First-principles data

Calculations on Bi2Hf6Ru (P-62m) with r2SCAN meta-GGA yield a N_5d(EF) of Hf in states/(eV·Hf atom) of 0.71, a N_4d(EF) of Ru in states/(eV·Ru atom) of 0.60, a N_6s(EF) of Bi in states/(eV·Bi atom) of 0.006 and a N_6p(EF) of Bi in states/(eV·Bi atom) of 0.048. With r2SCAN meta-GGA, we obtain for CaNiIn4 (Pmma) a N_3d(EF) of Ca in states/(eV·Ca atom) of 0.25, a N_3d(EF) of Ni in states/(eV·Ni atom) of 0.54, a N_5s(EF) of In in states/(eV·In atom) of 0.12 and a N_5p(EF) of In in states/(eV·In atom) of 0.20. With r2SCAN meta-GGA, we obtain for Sc5Ir2Au2 (Cmce) a N_3d(EF) of Sc in states/(eV·Sc atom) of 0.79, a N_5d(EF) of Ir in states/(eV·Ir atom) of 0.20 and a N_5d(EF) of Au in states/(eV·Au atom) of 0.065. Calculations on Al3Ga4MgSr2 (P-4m2) with r2SCAN meta-GGA yield a N_4d(EF) of Sr in states/(eV·Sr atom) of 0.20, a N_4s(EF) of Ga in states/(eV·Ga atom) of 0.048, a N_4p(EF) of Ga in states/(eV·Ga atom) of 0.28 and a N_3p(EF) of Al in states/(eV·Al atom) of 0.12.